{"compound": "freestanding (111)-oriented monoclinic Hf0.5Zr0.5O2 (P21/c) thin film with a thickness of 6 cation layers", "system": "Hf and Zr in alternate planes, bare, doped with 1 Sr for Hf and 1 O vacancy per 49 Å² cell, dopants in the second cation layer", "method": "r²SCAN+rVV10", "remark": "not checked against measurements", "solution energy (taking up rock-salt SrO and giving off monoclinic HfO2) [eV per Sr]": 0.279, "change on doping in the vacuum-level step (face near the dopants minus far face) [eV]": -0.33}